DFT results

The etch step (*Si)3SiCl + Cl2(g) → (*Si)2SiCl2 + *SiCl (Cl2 breaking the Si-Si back bond) on Si(111) with one Cl on each top Si atom (cell area 1.15 nm²) was studied in r2SCAN+rVV10 (remark: a ligand bridges two atoms, which the equation doesn't show), where its length of the new Si-Cl bond in the product (shorter of two) equals 2.16 Å and its length of the new Si-Cl bond in the product (longer of two) equals 2.20 Å.